| crystal | space group | case | theory | result | expt. |
|---|---|---|---|---|---|
| K$_3$GeSe$_3$ | #12 | - | r2SCAN+rVV10 | mean atomic volume 30.8 A^3/atom | - |
| Sr3ZnGa2 | Cmmm | - | r²SCAN | CIELAB lightness L* 83; redness (a*) 2; b* 1; metric chroma C*$_{ab}$ 2 | - |
| Ti$_6$IrN | #2 | - | r²SCAN | N-site V$_{zz}$ -1.48 ×10²¹ V/m²; quadrupole asymmetry parameter for nitrogen 0.56; N quadrupolar coupling magnitude 0.730 MHz; highest pure quadrupole resonance frequency of nitrogen 0.650 MHz | - |
| Sc$_{11}$Sb$_3$O$_{24}$ | #1 | - | r²SCAN | E$_f$ -3.25 eV atom⁻¹ | - |
| cotunnite (PbCl$_2$) | - | - | r2SCAN+rVV10 shifted to the HSE06 gap | refractive index along the a axis at 589 nm 2.26; refractive index for 589 nm light polarised parallel to the b-axis 2.33; refractive index n$_c$ at 589 nm 2.26 | refractive index = 2.2 (cotunnite, at 589 nm), refractive index = 2.217 (cotunnite, at 589 nm, natural mineral) |
| Zn$_2$Sn$_2$Sb$_3$P | #5 | - | r2SCAN+rVV10 | calculated E$_g$ (direct) 0.31 eV; calculated energy gap including spin-orbit interaction 0.18 eV | - |
| Hf$_2$AuAl$_2$ | #127 | - | r²SCAN | bare plasma frequency ω$_{pl}$ 2.71 eV; rms band velocity at the Fermi level 4.66 ×10⁵ m/s; ρ$_{0λ}$ product 31.8 ×10⁻¹⁶ Ω m²; minimum plasma frequency 1.91 eV; maximum Drude plasma frequency 3.85 eV; ρλ along the most favorable axis 15.7 ×10⁻¹⁶ Ω m² | - |
| OsO$_3$F$_2$ | #14 | - | r2SCAN+rVV10 | m$_e$* 3.90 m₀ | - |
| Ag$_5$Zn | #189 | - | r²SCAN | G-modulus 27.3 GPa; Young's modulus (Y) 75.2 GPa; Poisson coefficient 0.38; mass per unit volume 9.99 g/cm³; K 104 GPa; universal anisotropic index 0.45 | - |
| Li$_2$ZnSnF$_6$ | #146 | - | HSE | calculated E$_g$ (direct) 5.01 eV; calculated energy gap including spin-orbit interaction 4.54 eV; calculated direct gap E$_g$,dir with spin-orbit coupling included 4.99 eV | - |
| VIr2Al8 | Immm | 193Ir Mössbauer spectrum | r²SCAN | δ$_{IS}$ (Ir, rel. to Ir metal) 0.48 mm/s | - |
| CuZn$_2$F$_8$ | #2 | - | r2SCAN+SOC | Cu orbital moment for magnetization along [−0.66 1 −0.14] 0.014 μB; Cu orbital moment for magnetization along [0.11 0.31 1] 0.031 μB | - |
| Ca$_2$MgIr$_2$ | #15 | Ir-193 Moessbauer spectrometry | r²SCAN | δ$_{IS}$ (Ir, rel. to Ir metal) 1.70 mm/s | - |
| LaZrAsO | #129 | - | r²SCAN | reflectance (λ = 450 nm) 34 %; reflectance (λ = 550 nm) 30 %; reflectance (λ = 633 nm) 28 %; reflectance (λ = 650 nm) 27 % | - |
| AgGa$_4$Sn | #12 | - | r²SCAN | interband part of Im ε(ω) at a photon energy of 0.5 eV 105; interband part of Im ε(ω) at a photon energy of 0.75 eV 99; interband part of Im ε(ω) at a photon energy of 1 eV 76; interband part of Im ε(ω) at a photon energy of 1.25 eV 62; interband part of Im ε(ω) at a photon energy of 1.5 eV 52; interband part of Im ε(ω) at a photon energy of 2 eV 28 | - |
| Cs5Rb2Au5 | C2/m | - | r²SCAN | average QTAIM atomic volume of Cs 45.7 Å^3; average QTAIM atomic volume of Rb 38.5 Å^3; average QTAIM atomic volume of Au 56.8 Å^3 | - |